Relaxed structures from a DFT study of these cases:
- (cyclopentadienyl)trimethoxohafnium adsorbed on a full inhibitor layer of acetic acid (bound by AcOH + OH* → C2H3O2* + H2O; 6.7 per nm²) on amorphous HfO2 with 6.7 OH per nm²
- the reaction [C2H3O2]* + HfCp(OMe)3 → OMe* + [C2H3O2]Hf(C5H5)(OMe)2* (HfCp(OMe)3 = (cyclopentadienyl)trimethoxohafnium) at a full inhibitor layer of acetic acid (bound by AcOH + OH* → C2H3O2* + H2O; 6.7 per nm²) on amorphous HfO2 with 6.7 OH per nm²
- (cyclopentadienyl)trimethoxohafnium adsorbed on a full inhibitor layer of acetic acid (bound by AcOH + OH* → C2H3O2* + H2O; 6.7 per nm²), less one molecule per cell, on amorphous HfO2 with 6.7 OH per nm²
- the reaction O-H* + HfCp(OMe)3 → O-Hf(C5H5)(OMe)2* + MeOH (HfCp(OMe)3 = (cyclopentadienyl)trimethoxohafnium) at a full inhibitor layer of acetic acid (bound by AcOH + OH* → C2H3O2* + H2O; 6.7 per nm²), less one molecule per cell, on amorphous HfO2 with 6.7 OH per nm²
- the reaction [C2H3O2]* + HfCp(OMe)3 → OMe* + [C2H3O2]Hf(C5H5)(OMe)2* (HfCp(OMe)3 = (cyclopentadienyl)trimethoxohafnium) at a full inhibitor layer of acetic acid (bound by AcOH + OH* → C2H3O2* + H2O; 6.7 per nm²), less one molecule per cell, on amorphous HfO2 with 6.7 OH per nm²
- the reaction O-H* + HfCp(OMe)3 → O-Hf(OMe)3* + CpH (HfCp(OMe)3 = (cyclopentadienyl)trimethoxohafnium) at a full inhibitor layer of acetic acid (bound by AcOH + OH* → C2H3O2* + H2O; 6.7 per nm²), less one molecule per cell, on amorphous HfO2 with 6.7 OH per nm²

They can include metastable forms and reference structures, such as a clean host or a free molecule. Learned potentials proposed many of the starting structures, and made any amorphous part.

A slab (C24H44Hf29O74), relaxed in r2SCAN+rVV10 with the first 49 atoms held:
171
Lattice="11.0452 0 0 -0.3012 10.8186 0 0 0 32.5" pbc="T T F"
H 3.936 6.808 6
O 4.147 7.473 6.655
H 0.503 1.544 7.021
H 2.618 3.776 7.005
O 1.034 0.885 7.479
O 1.971 3.436 7.627
H 6.892 8.544 7.691
O 1.544 9.102 7.869
O 9.528 8.735 8.066
Hf 3.057 7.979 8.209
H 4.377 10.627 8.22
O 2.018 6.307 8.3
O 4.565 9.685 8.312
O 6.901 8.257 8.61
Hf -0.088 9.996 8.559
O 10.165 4.413 8.75
Hf 2.333 1.742 8.914
O 4.261 1.958 8.916
Hf 1.026 4.792 8.981
H 6.879 6.044 8.958
O 9.872 0.572 9.287
O 6.962 5.309 9.578
O 7.571 2.533 9.751
Hf 8.725 8.243 9.782
O 1.72 0.124 9.932
Hf 5.617 9.168 10.042
O 1.548 3.061 10.13
Hf 8.717 4.309 10.109
O 3.958 7.954 10.117
Hf 5.618 2.347 10.356
O 9.403 6.454 10.389
O 10.53 9.066 10.431
O 5.564 0.263 10.567
Hf 8.797 1.012 10.78
O 7.66 9.826 10.836
O 0.983 5.385 10.872
O 5.046 4.194 10.951
O 6.887 7.56 10.973
O 9.74 2.813 11.216
Hf 6.206 5.764 11.69
O 1.466 8.172 11.661
Hf 0.733 10.249 11.7
Hf -0.152 6.857 11.828
Hf 0.517 3.438 11.92
O 7.726 4.499 11.956
O 4.279 2.079 12.061
O 6.846 1.814 12.203
Hf 3.387 7.977 12.179
O 5.192 9.052 12.168
O 9.964 0.153 12.209
O 0.988 1.481 12.329
O 4.176 6.11 12.333
O 10.295 5.02 12.572
O 2.807 10.173 12.554
Hf 5.187 0.304 12.669
Hf 4.022 4.002 12.706
O 9.401 8.086 12.789
Hf 7.402 8.683 12.77
O 2.125 3.849 13.307
O 6.781 6.818 13.455
O 6.68 10.449 13.512
Hf 7.379 3.124 13.664
O 5.638 4.114 13.741
O 0.411 9.867 13.696
Hf 10.678 1.024 13.919
O 0.446 6.819 13.892
O 8.749 1.685 14.248
O 10.902 3.082 14.173
O 3.032 8.14 14.221
O 4.282 0.465 14.539
Hf 10.255 5.091 14.538
Hf 2.224 10.065 14.641
O 8.27 4.643 14.795
Hf 10.152 8.601 14.893
O 7.934 8.713 14.868
O 1.483 1.116 15.054
Hf 7.888 0.092 15.247
Hf 1.709 3.11 15.214
O 6.505 1.822 15.299
O 3.522 5.582 15.288
Hf 1.908 6.832 15.349
O 9.598 10.545 15.288
Hf 7.447 6.663 15.373
O 9.455 6.731 15.403
O 0.885 4.96 15.692
O 1.044 8.633 15.805
O 3.649 2.98 15.918
O 5.658 7.747 16.031
O 5.738 9.972 16.116
Hf 4.859 1.338 16.282
O 6.266 5.178 16.526
C 5.484 8.832 16.64
O 3.025 10.461 16.675
Hf 3.993 4.833 16.99
O 9.673 8.68 17.084
C 6.582 4.164 17.243
O 0.964 2.737 17.26
H 8.352 3.029 17.291
O 8.093 0.452 17.365
O 2.564 6.608 17.424
O 7.922 7.311 17.43
O 5.616 3.41 17.564
H 8.603 4.77 17.608
H 0.686 0.049 17.701
C 2.773 0.224 17.708
C 7.942 3.921 17.773
C 8.895 8.046 17.824
C 4.991 8.763 18.048
O 6.027 0.917 18.065
O 3.341 1.246 18.124
O 0.443 6.609 18.089
H 4.114 8.123 18.087
O 2.493 4.055 18.174
H 1.193 9.403 18.181
C 7.239 0.655 18.282
C 1.51 3.249 18.265
C 1.227 10.486 18.29
C 1.62 6.659 18.375
H 4.801 9.738 18.48
H 5.774 8.244 18.606
O 4.813 5.759 18.717
H 7.835 3.715 18.844
C 9.084 8.16 19.313
H 1.12 10.811 19.322
H 9.92 8.818 19.54
H 0.214 2.233 19.634
C 1.035 2.945 19.645
C 7.685 0.608 19.705
H 9.283 7.167 19.718
H 8.718 0.279 19.789
C 2.113 6.788 19.787
H 8.173 8.539 19.778
C 5.164 5.411 19.897
H 6.919 6.59 19.912
H 2.904 7.536 19.859
H 7.565 1.605 20.137
H 0.711 3.876 20.118
H 2.538 5.831 20.1
H 1.891 2.566 20.213
H 3.682 10.795 20.25
H 6.717 10.784 20.283
O 4.741 4.374 20.44
H 1.282 7.049 20.439
C 6.089 6.374 20.584
H 5.553 7.314 20.748
H 9.197 3.773 20.845
O 4.205 1.806 21.145
C 3.908 0.45 21.237
O 7.175 3.625 21.192
H 6.462 5.981 21.522
H 2.882 0.294 21.604
C 8.491 3.522 21.65
H 4.291 10.744 21.919
H 8.723 2.507 22.004
Hf 5.469 2.994 22.076
H 8.688 4.214 22.483
O 6.479 1.437 22.715
H 4.083 5.843 22.699
H 2.579 3.687 23.206
C 4.383 4.988 23.284
H 6.453 10.357 23.45
C 3.585 3.856 23.56
C 6.894 0.591 23.732
C 5.645 4.799 23.898
H 6.478 5.485 23.873
H 7.96 0.733 23.957
C 4.355 2.961 24.337
C 5.625 3.549 24.551
H 6.332 0.759 24.663
H 4.038 1.989 24.687
H 6.447 3.103 25.089

A slab (C24H44Hf29O74), relaxed in r2SCAN+rVV10 with the first 49 atoms held:
171
Lattice="11.0452 0 0 -0.3012 10.8186 0 0 0 32.5" pbc="T T F"
H 3.936 6.808 6
O 4.147 7.473 6.655
H 0.503 1.544 7.021
H 2.618 3.776 7.005
O 1.034 0.885 7.479
O 1.971 3.436 7.627
H 6.892 8.544 7.691
O 1.544 9.102 7.869
O 9.528 8.735 8.066
Hf 3.057 7.979 8.209
H 4.377 10.627 8.22
O 2.018 6.307 8.3
O 4.565 9.685 8.312
O 6.901 8.257 8.61
Hf -0.088 9.996 8.559
O 10.165 4.413 8.75
Hf 2.333 1.742 8.914
O 4.261 1.958 8.916
Hf 1.026 4.792 8.981
H 6.879 6.044 8.958
O 9.872 0.572 9.287
O 6.962 5.309 9.578
O 7.571 2.533 9.751
Hf 8.725 8.243 9.782
O 1.72 0.124 9.932
Hf 5.617 9.168 10.042
O 1.548 3.061 10.13
Hf 8.717 4.309 10.109
O 3.958 7.954 10.117
Hf 5.618 2.347 10.356
O 9.403 6.454 10.389
O 10.53 9.066 10.431
O 5.564 0.263 10.567
Hf 8.797 1.012 10.78
O 7.66 9.826 10.836
O 0.983 5.385 10.872
O 5.046 4.194 10.951
O 6.887 7.56 10.973
O 9.74 2.813 11.216
Hf 6.206 5.764 11.69
O 1.466 8.172 11.661
Hf 0.733 10.249 11.7
Hf -0.152 6.857 11.828
Hf 0.517 3.438 11.92
O 7.726 4.499 11.956
O 4.279 2.079 12.061
O 6.846 1.814 12.203
Hf 3.387 7.977 12.179
O 5.192 9.052 12.168
O 9.966 0.151 12.208
O 0.991 1.48 12.328
O 4.177 6.11 12.336
O 10.294 5.023 12.574
O 2.809 10.171 12.556
Hf 5.187 0.304 12.671
Hf 4.025 4 12.699
O 9.399 8.084 12.79
Hf 7.401 8.684 12.77
O 2.129 3.859 13.299
O 6.778 6.821 13.457
O 6.678 10.45 13.516
Hf 7.376 3.124 13.668
O 5.634 4.115 13.743
O 0.411 9.861 13.696
Hf 10.676 1.021 13.915
O 0.441 6.823 13.9
O 8.75 1.685 14.247
O 10.902 3.081 14.159
O 3.028 8.132 14.222
O 4.281 0.464 14.542
Hf 10.249 5.092 14.54
Hf 2.224 10.059 14.641
O 8.261 4.644 14.8
Hf 10.153 8.596 14.895
O 7.935 8.717 14.869
O 1.485 1.109 15.041
Hf 7.893 0.094 15.249
Hf 1.712 3.101 15.189
O 6.501 1.826 15.293
O 3.531 5.59 15.345
O 9.601 10.543 15.287
Hf 7.436 6.672 15.376
O 9.446 6.73 15.409
Hf 1.909 6.827 15.361
O 0.89 4.954 15.679
O 1.044 8.629 15.814
O 3.635 2.971 15.939
O 5.652 7.779 16.012
O 5.734 10 16.13
Hf 4.868 1.332 16.285
O 6.24 5.224 16.56
C 5.472 8.852 16.635
O 3.014 10.465 16.679
Hf 3.957 4.795 17.037
O 9.673 8.684 17.087
O 0.909 2.74 17.193
C 6.579 4.197 17.246
O 8.101 0.488 17.356
H 8.328 3.031 17.391
O 7.904 7.338 17.429
O 5.627 3.415 17.549
H 8.617 4.791 17.523
O 2.513 6.587 17.455
H 0.671 0.065 17.665
C 2.76 0.24 17.703
C 7.941 3.978 17.775
C 8.879 8.067 17.826
C 4.969 8.763 18.038
O 6.04 0.934 18.083
O 3.337 1.257 18.119
O 0.384 6.558 18.098
H 4.103 8.106 18.071
C 1.369 3.291 18.22
O 2.416 4.018 18.21
H 1.169 9.437 18.207
C 7.263 0.713 18.285
C 1.203 10.523 18.28
C 1.559 6.631 18.393
H 4.766 9.73 18.485
H 5.762 8.254 18.59
O 4.724 5.666 18.805
H 7.846 3.896 18.867
H 1.379 0.063 19.301
C 9.049 8.199 19.315
H 10.902 2.408 19.447
C 0.66 3.137 19.521
H 9.913 8.817 19.547
C 7.762 0.762 19.691
H 9.182 7.207 19.747
H 8.723 0.262 19.785
H 0.24 4.11 19.785
C 2.036 6.781 19.809
H 8.15 8.639 19.753
H 6.781 6.777 19.917
H 2.814 7.541 19.881
H 7.886 1.813 19.976
C 5.193 5.392 19.967
H 2.475 5.834 20.132
H 1.369 2.863 20.304
H 7.019 0.364 20.381
H 3.402 2.059 20.486
O 5 4.299 20.533
H 1.195 7.032 20.452
H 9.428 4.896 20.632
C 5.969 6.515 20.596
H 3.82 0.357 20.688
H 5.319 7.389 20.682
O 7.59 4.117 21.108
C 3.829 1.334 21.187
C 8.934 4.324 21.43
O 5.129 1.686 21.534
H 9.467 3.373 21.564
H 6.381 6.248 21.561
H 3.183 1.267 22.075
Hf 6.169 3.2 22.199
H 9.051 4.895 22.363
O 7.617 1.962 22.725
H 4.367 5.791 22.878
H 6.852 0.066 23.005
H 8.591 0.262 23.333
C 7.612 0.75 23.411
H 3.197 3.451 23.418
C 4.804 4.984 23.445
C 4.184 3.752 23.735
C 6.105 4.968 24.006
H 6.832 5.766 23.964
H 7.394 0.886 24.481
C 5.093 2.971 24.486
C 6.276 3.722 24.657
H 4.925 1.963 24.835
H 7.172 3.389 25.159

A slab (C24H44Hf29O74), relaxed in r2SCAN+rVV10 with the first 49 atoms held:
171
Lattice="11.0452 0 0 -0.3012 10.8186 0 0 0 32.5" pbc="T T F"
H 3.936 6.808 6
O 4.147 7.473 6.655
H 0.503 1.544 7.021
H 2.618 3.776 7.005
O 1.034 0.885 7.479
O 1.971 3.436 7.627
H 6.892 8.544 7.691
O 1.544 9.102 7.869
O 9.528 8.735 8.066
Hf 3.057 7.979 8.209
H 4.377 10.627 8.22
O 2.018 6.307 8.3
O 4.565 9.685 8.312
O 6.901 8.257 8.61
Hf -0.088 9.996 8.559
O 10.165 4.413 8.75
Hf 2.333 1.742 8.914
O 4.261 1.958 8.916
Hf 1.026 4.792 8.981
H 6.879 6.044 8.958
O 9.872 0.572 9.287
O 6.962 5.309 9.578
O 7.571 2.533 9.751
Hf 8.725 8.243 9.782
O 1.72 0.124 9.932
Hf 5.617 9.168 10.042
O 1.548 3.061 10.13
Hf 8.717 4.309 10.109
O 3.958 7.954 10.117
Hf 5.618 2.347 10.356
O 9.403 6.454 10.389
O 10.53 9.066 10.431
O 5.564 0.263 10.567
Hf 8.797 1.012 10.78
O 7.66 9.826 10.836
O 0.983 5.385 10.872
O 5.046 4.194 10.951
O 6.887 7.56 10.973
O 9.74 2.813 11.216
Hf 6.206 5.764 11.69
O 1.466 8.172 11.661
Hf 0.733 10.249 11.7
Hf -0.152 6.857 11.828
Hf 0.517 3.438 11.92
O 7.726 4.499 11.956
O 4.279 2.079 12.061
O 6.846 1.814 12.203
Hf 3.387 7.977 12.179
O 5.192 9.052 12.168
O 9.966 0.153 12.208
O 0.989 1.482 12.329
O 4.175 6.11 12.333
O 10.295 5.02 12.572
O 2.808 10.174 12.554
Hf 5.185 0.304 12.67
Hf 4.022 4.002 12.706
O 9.401 8.086 12.79
Hf 7.4 8.683 12.77
O 2.126 3.849 13.308
O 6.778 6.819 13.456
O 6.678 10.449 13.513
Hf 7.377 3.123 13.666
O 5.636 4.113 13.743
O 0.412 9.866 13.695
Hf 10.679 1.024 13.918
O 0.444 6.82 13.894
O 8.75 1.684 14.247
O 10.902 3.081 14.174
O 3.032 8.138 14.22
O 4.284 0.463 14.541
Hf 10.253 5.091 14.539
Hf 2.224 10.064 14.641
O 8.269 4.643 14.795
Hf 10.152 8.599 14.891
O 7.934 8.714 14.867
O 1.484 1.115 15.053
Hf 7.891 0.092 15.246
Hf 1.711 3.11 15.214
O 6.504 1.824 15.297
O 3.521 5.58 15.291
Hf 1.907 6.831 15.35
O 9.6 10.544 15.286
Hf 7.445 6.665 15.373
O 9.453 6.731 15.405
O 0.883 4.958 15.692
O 1.045 8.634 15.805
O 3.649 2.976 15.926
O 5.657 7.756 16.033
O 5.74 9.98 16.125
Hf 4.863 1.335 16.284
O 6.265 5.186 16.527
C 5.483 8.839 16.646
O 3.023 10.462 16.675
Hf 3.993 4.831 16.994
O 9.67 8.682 17.084
C 6.585 4.173 17.244
O 0.97 2.735 17.26
H 8.355 3.038 17.301
O 8.101 0.463 17.357
O 2.562 6.608 17.425
O 7.919 7.315 17.429
O 5.622 3.416 17.565
H 8.606 4.782 17.598
H 0.685 0.076 17.707
C 2.773 0.223 17.71
C 7.945 3.935 17.773
C 8.892 8.048 17.824
O 6.038 0.926 18.068
O 3.347 1.24 18.132
O 0.438 6.613 18.075
H 4.093 8.145 18.08
C 4.984 8.768 18.051
O 2.493 4.056 18.181
H 1.174 9.41 18.158
C 7.253 0.671 18.279
C 1.511 3.247 18.268
C 1.222 10.49 18.286
C 1.613 6.659 18.37
H 4.81 9.743 18.491
H 5.753 8.228 18.607
O 4.808 5.758 18.721
H 7.838 3.743 18.847
C 9.079 8.161 19.313
H 1.122 10.799 19.325
H 9.93 8.797 19.543
H 0.212 2.228 19.632
C 1.034 2.94 19.646
C 7.714 0.642 19.697
H 9.247 7.164 19.723
H 8.744 0.305 19.774
C 2.097 6.784 19.786
H 8.175 8.567 19.771
C 5.153 5.414 19.904
H 6.87 6.65 19.943
H 2.883 7.536 19.864
H 7.608 1.649 20.113
H 0.711 3.87 20.12
H 2.524 5.828 20.097
H 1.888 2.558 20.215
H 7.048 0.017 20.296
H 3.539 10.803 20.267
O 4.749 4.364 20.438
H 1.26 7.039 20.433
C 6.044 6.396 20.608
H 9.216 3.768 20.801
H 5.475 7.315 20.785
O 4.253 1.785 21.149
O 7.196 3.658 21.175
C 3.976 0.426 21.262
H 6.425 6.001 21.542
C 8.516 3.579 21.628
H 3.052 0.253 21.835
H 4.489 10.705 21.769
H 8.746 2.589 22.048
Hf 5.508 2.992 22.07
H 8.723 4.327 22.408
O 6.55 1.448 22.691
H 4.007 5.766 22.703
H 2.623 3.544 23.266
C 4.362 4.934 23.291
H 6.513 10.37 23.434
C 3.627 3.766 23.596
C 6.986 0.604 23.7
H 6.443 5.54 23.83
H 8.062 0.727 23.883
C 5.645 4.813 23.878
C 4.457 2.918 24.362
C 5.702 3.569 24.54
H 6.463 0.791 24.65
H 4.196 1.936 24.73
H 6.558 3.17 25.065

A slab (C16H30Hf28O71), relaxed in r2SCAN+rVV10 with the first 49 atoms held:
145
Lattice="11.0452 0 0 -0.3012 10.8186 0 0 0 30" pbc="T T F"
H 3.936 6.808 6
O 4.147 7.473 6.655
H 0.503 1.544 7.021
H 2.618 3.776 7.005
O 1.034 0.885 7.479
O 1.971 3.436 7.627
H 6.892 8.544 7.691
O 1.544 9.102 7.87
O 9.528 8.735 8.066
Hf 3.057 7.979 8.209
H 4.377 10.627 8.22
O 2.018 6.307 8.3
O 4.565 9.685 8.312
O 6.901 8.257 8.61
Hf -0.088 9.996 8.559
O 10.165 4.413 8.75
Hf 2.333 1.742 8.914
O 4.261 1.958 8.916
Hf 1.026 4.792 8.981
H 6.879 6.044 8.958
O 9.872 0.572 9.287
O 6.962 5.309 9.578
O 7.571 2.533 9.751
Hf 8.725 8.243 9.782
O 1.72 0.124 9.932
Hf 5.617 9.168 10.042
O 1.548 3.061 10.13
Hf 8.717 4.309 10.109
O 3.958 7.954 10.117
Hf 5.618 2.347 10.356
O 9.403 6.454 10.389
O 10.53 9.066 10.431
O 5.564 0.263 10.567
Hf 8.797 1.012 10.78
O 7.66 9.826 10.836
O 0.983 5.385 10.872
O 5.046 4.194 10.951
O 6.887 7.56 10.973
O 9.74 2.813 11.216
Hf 6.206 5.764 11.69
O 1.466 8.172 11.661
Hf 0.733 10.249 11.7
Hf -0.152 6.857 11.828
Hf 0.517 3.438 11.92
O 7.726 4.499 11.956
O 4.279 2.079 12.061
O 6.846 1.814 12.203
Hf 3.387 7.977 12.179
O 5.192 9.052 12.168
O 9.962 0.153 12.211
O 0.988 1.48 12.327
O 4.176 6.109 12.334
O 10.294 5.021 12.568
O 2.808 10.175 12.557
Hf 5.18 0.301 12.672
Hf 4.024 4 12.701
O 9.399 8.085 12.789
Hf 7.401 8.684 12.772
O 2.129 3.855 13.305
O 6.776 6.82 13.453
O 6.674 10.449 13.52
Hf 7.378 3.124 13.661
O 5.633 4.106 13.745
O 0.41 9.864 13.696
Hf 10.674 1.023 13.918
O 0.445 6.822 13.893
O 10.902 3.082 14.162
O 3.029 8.14 14.22
O 8.747 1.687 14.258
O 4.286 0.457 14.549
Hf 10.256 5.094 14.533
Hf 2.22 10.064 14.648
O 8.268 4.646 14.785
Hf 10.152 8.597 14.895
O 7.933 8.713 14.868
O 1.482 1.113 15.043
Hf 1.713 3.107 15.204
Hf 7.884 0.089 15.253
O 6.503 1.816 15.309
O 3.532 5.595 15.338
O 9.596 10.543 15.291
Hf 7.442 6.66 15.37
O 9.452 6.729 15.403
Hf 1.914 6.827 15.356
O 0.887 4.957 15.682
O 1.042 8.633 15.811
O 3.632 2.96 15.945
O 5.663 7.756 16.031
O 5.747 9.979 16.153
Hf 4.855 1.337 16.294
O 6.26 5.18 16.516
C 5.483 8.829 16.656
O 3.009 10.493 16.689
H 8.396 3.116 17.011
Hf 3.96 4.824 17.048
O 9.661 8.68 17.087
O 0.888 2.727 17.21
C 6.58 4.159 17.213
O 8.107 0.477 17.381
O 2.504 6.613 17.44
O 7.914 7.303 17.424
O 5.619 3.411 17.561
H 8.586 4.776 17.627
H 0.676 0.045 17.687
C 2.763 0.236 17.739
C 7.967 3.881 17.664
C 8.87 8.054 17.822
H 4.042 8.155 18.047
O 6.038 0.934 18.088
O 0.391 6.554 18.139
C 4.96 8.741 18.053
O 3.343 1.237 18.186
C 1.376 3.292 18.218
O 2.394 4.05 18.158
H 1.181 9.412 18.2
C 7.257 0.707 18.292
C 1.207 10.496 18.298
C 1.572 6.646 18.403
H 4.809 9.712 18.511
H 5.685 8.146 18.615
H 7.93 3.481 18.677
O 4.774 5.718 18.735
H 1.378 0.01 19.326
C 9.03 8.191 19.312
H -0.003 2.33 19.537
C 0.755 3.109 19.562
H 9.748 8.972 19.551
C 7.719 0.701 19.72
H 9.4 7.239 19.697
H 8.803 0.756 19.784
C 2.087 6.794 19.805
H 8.067 8.393 19.782
H 0.296 4.059 19.852
C 5.082 5.224 19.915
H 2.896 7.523 19.855
H 7.002 6.178 19.951
H 2.499 5.835 20.13
H 7.086 10.59 20.187
H 7.238 1.516 20.261
H 1.537 2.884 20.287
O 4.555 4.243 20.409
H 1.269 7.081 20.463
C 6.158 6.013 20.624
H 5.766 6.999 20.886
H 6.476 5.502 21.53

A slab (C24H44Hf29O74), relaxed in r2SCAN+rVV10 with the first 49 atoms held:
171
Lattice="11.0452 0 0 -0.3012 10.8186 0 0 0 32.5" pbc="T T F"
H 3.936 6.808 6
O 4.147 7.473 6.655
H 0.503 1.544 7.021
H 2.618 3.776 7.005
O 1.034 0.885 7.479
O 1.971 3.436 7.627
H 6.892 8.544 7.691
O 1.544 9.102 7.869
O 9.528 8.735 8.066
Hf 3.057 7.979 8.209
H 4.377 10.627 8.22
O 2.018 6.307 8.3
O 4.565 9.685 8.312
O 6.901 8.257 8.61
Hf -0.088 9.996 8.559
O 10.165 4.413 8.75
Hf 2.333 1.742 8.914
O 4.261 1.958 8.916
Hf 1.026 4.792 8.981
H 6.879 6.044 8.958
O 9.872 0.572 9.287
O 6.962 5.309 9.578
O 7.571 2.533 9.751
Hf 8.725 8.243 9.782
O 1.72 0.124 9.932
Hf 5.617 9.168 10.042
O 1.548 3.061 10.13
Hf 8.717 4.309 10.109
O 3.958 7.954 10.117
Hf 5.618 2.347 10.356
O 9.403 6.454 10.389
O 10.53 9.066 10.431
O 5.564 0.263 10.567
Hf 8.797 1.012 10.78
O 7.66 9.826 10.836
O 0.983 5.385 10.872
O 5.046 4.194 10.951
O 6.887 7.56 10.973
O 9.74 2.813 11.216
Hf 6.206 5.764 11.69
O 1.466 8.172 11.661
Hf 0.733 10.249 11.7
Hf -0.152 6.857 11.828
Hf 0.517 3.438 11.92
O 7.726 4.499 11.956
O 4.279 2.079 12.061
O 6.846 1.814 12.203
Hf 3.387 7.977 12.179
O 5.192 9.052 12.168
O 9.973 0.171 12.214
O 1.001 1.487 12.306
O 4.173 6.104 12.348
O 10.284 5.022 12.542
O 2.821 10.151 12.585
Hf 5.172 0.298 12.681
Hf 4.011 3.993 12.673
O 9.399 8.088 12.774
Hf 7.399 8.696 12.756
O 2.143 3.872 13.342
O 6.762 6.837 13.434
O 6.67 10.465 13.501
Hf 7.354 3.124 13.66
O 0.42 9.877 13.693
O 5.584 4.088 13.764
Hf 10.72 1.066 13.926
O 0.425 6.82 13.909
O 10.936 3.113 14.161
O 3.02 8.041 14.25
O 8.76 1.721 14.256
Hf 10.202 5.102 14.51
O 4.294 0.409 14.59
O 8.215 4.673 14.745
Hf 2.202 10.059 14.667
O 7.937 8.758 14.831
Hf 10.145 8.595 14.871
O 1.528 1.167 15.001
Hf 7.921 0.098 15.212
O 6.481 1.817 15.263
Hf 1.763 3.211 15.28
O 9.626 10.564 15.266
Hf 7.41 6.688 15.355
O 9.41 6.746 15.395
Hf 1.887 6.776 15.428
O 0.759 4.985 15.71
O 3.259 5.156 15.735
O 1.028 8.618 15.787
O 5.596 7.844 15.884
O 5.759 10.043 16.172
Hf 4.935 1.258 16.326
O 3.49 2.669 16.378
O 6.269 5.309 16.537
C 5.451 8.86 16.587
H 8.392 3.12 16.847
O 2.909 10.553 16.752
O 0.625 2.773 17.143
C 6.623 4.254 17.123
O 9.621 8.743 17.056
H 0.527 0.097 17.286
O 8.123 0.542 17.313
O 7.805 7.462 17.339
O 5.691 3.437 17.442
H 8.658 4.793 17.425
C 8.017 3.917 17.493
Hf 3.809 4.482 17.496
O 2.346 6.811 17.539
C 2.558 0.083 17.816
C 8.782 8.158 17.771
O 0.162 6.659 17.903
H 0.774 9.388 17.87
H 4.142 8.013 18.044
C 4.965 8.724 17.987
C 0.869 10.458 18.045
C 0.834 3.508 18.136
O 6.104 0.95 18.18
C 7.349 0.763 18.285
O 1.942 4.126 18.307
C 1.297 6.802 18.333
H 4.715 9.68 18.432
H 8.007 3.563 18.521
H 5.814 8.283 18.519
O 3.174 0.819 18.619
H 10.33 4.692 18.861
O 4.635 5.726 18.891
H 0.539 10.771 19.031
H 10.098 2.945 19.146
C 10.819 3.756 19.146
C 8.906 8.264 19.266
O 6.799 5.675 19.444
H 9.57 9.08 19.544
H 9.053 0.887 19.565
O 4.05 3.047 19.572
H 9.325 7.32 19.621
C 7.973 0.793 19.651
H 6.088 3.396 19.694
C 5.653 6.022 19.67
H 7.925 8.369 19.73
C 1.555 6.993 19.801
H 2.61 6.906 20.049
H 3.079 9.282 19.986
H 0.216 3.886 20.129
H 1.192 7.984 20.083
H 7.458 10.671 20.162
H 7.554 1.599 20.252
C 5.229 3.236 20.34
H 0.972 6.266 20.366
O 1.156 1.579 20.544
H 4.903 7.803 20.608
H 5.333 10.587 20.589
Hf 3.108 1.585 20.714
C 5.292 6.825 20.893
C 3.248 9.867 20.875
H 5.459 2.351 20.956
H 5.128 4.073 21.036
H 2.77 4.688 21.07
C 4.44 10.56 21.194
H 10.367 2.135 21.297
H 4.496 6.325 21.449
C 0.171 1.484 21.537
H 6.164 6.952 21.53
H 10.837 0.455 21.612
H 1.298 9.734 21.931
C 2.313 10.102 21.901
C 2.496 4.239 22.035
H 1.398 4.26 22.109
O 2.982 2.934 22.158
C 4.533 0.41 22.425
H 0.556 1.78 22.521
H 2.89 4.871 22.841
C 3.214 0.133 22.853
H 5.24 1.039 22.945
H 2.741 0.545 23.73
